First-principles data

Sn3PtS4Se2Te2 (P1, triclinic) by HSE06+D3(BJ) → mean electron mass 0.38 m_e
BeCd2Zn2Te5 (Imm2, orthorhombic) by r2SCAN → mean electron mass 0.13 m_e
Sn5Ge3Si2 (Cm) by LDA (remark: doubtful: the gap is so narrow that the bands may be inverted) → mean electron mass 0.11 m_e
Pb2CdO2ICl (Cm) by optPBE-vdW → mean electron mass 0.59 m_e
Ba2SrCaSe4 (Cmmm) by PBEsol (remark: doubtful) → mean electron mass 0.39 m_e
CsCdClBr2 (P21/m, monoclinic) by r2SCAN+D3(BJ)-ATM → mean electron mass 0.42 m_e
Ga2Se5 (C2/m, monoclinic) by r2SCAN+D3(BJ) → mean electron mass 0.23 m_e
Ba2AlAsO6 (Fm-3m) by M11-L → mean electron mass 0.20 m_e